DFT results

1. In3AgP2Te2 (P-4m2), In self-interstitial: r2SCAN+rVV10 volume that one added In atom takes up 26.4 Å³, change of the cell's net moment with one In atom added 0.00 μB